First-principles data

Task: estimate the PBE+D3(BJ) result for monoclinic TaPtS4 (No. 10) (at 3 GPa).
Answer: lattice constant a 5.259 Å, cell length b 3.464 Å, cell parameter along the c axis 5.911 Å, ρ 7.777 g/cm^3, mean distance to the closest neighbouring atom 2.419 Å and shortest center-to-vertex distance in the Ta coordination polyhedron 2.423 Å

Task: estimate the DFT (PBE) result for Na3Cl2I (P-3m1).
Answer: me* 0.37 m0

Q: What does DFT (PBE) give for cubic KCo4Sb12 (No. 204)?
A: The formation energy is -0.21 eV/atom.

Q: What does DFT (PBEsol) give for monoclinic Pd2CoNiTi2Si2 (No. 6)?
A: The formation energy is -0.47 eV/atom.

Q: What does DFT (PBE) give for tetragonal Hg2SSe (No. 115) (uniaxial [001] strain of +1%)?
A: The strain-induced change in total energy is 0.174 meV atom⁻¹ and the σ_uniaxial (tensile > 0) is 0.228 GPa.

Task: estimate the TPSS result for cubic SnHfO3 (No. 221).
Answer: me* 0.24 m0

Task: estimate the WC result for inverse Heusler Mn2CoSi.
Answer: density of electronic states g(E) within roughly 0.2 eV on either side of the Fermi level 0.768 states/eV per atom, mean Fermi speed 1.345 10⁵ m/s, spin polarization near the Fermi level 99.17 % and maximum atom-resolved spin moment 2.525 μ_B

Q: What does PET-OMat-S+D3(BJ) (machine-learned potential) give for trigonal Cd2HgSe3 (No. 156)?
A: The shear modulus (VRH average) is 13.58 GPa, the Young's modulus (Voigt–Reuss–Hill average) is 37.28 GPa, the single-crystal elastic constant C11 is 72.00 GPa, the single-crystal elastic constant C12 is 39.18 GPa, the single-crystal elastic constant C13 is 34.97 GPa and the single-crystal elastic constant C33 is 75.85 GPa.

Q: What does BLYP give for Zr4S7Se (R3m)?
A: The me* is 0.33 m0.

Q: What does optB88-vdW give for hexagonal boron nitride (biaxial ε∥ = -3%, (0001) plane)?
A: The strain-induced change in total energy is 59.12 meV atom⁻¹ and the mean biaxial stress (tension positive) is -37.40 GPa.

Q: What does DFT-LDA give for tetragonal LuSiGeTaO8 (No. 119)?
A: The mean atomic volume is 11.0 A^3/atom.

Task: estimate the MACE-MPA-0 (machine-learned potential) result for tetragonal ZrTi3NbN5 (No. 107) (remark: without LO-TO splitting).
Answer: maximum zone-center phonon frequency (no LO-TO splitting) 565 cm^-1